Simulation summary

According to HSE06, interstitial Zn in rhombohedral LaAlO3 [R-3c] has a nearest-neighbour Zn–O distance, charge state +2 of 1.92 Å, a nearest-neighbour Zn–O distance, charge state +1 of 1.97 Å, a nearest-neighbour Zn–O distance, charge state 0 of 2.02 Å and a nearest-neighbour Zn–O distance, charge state -1 of 2.15 Å.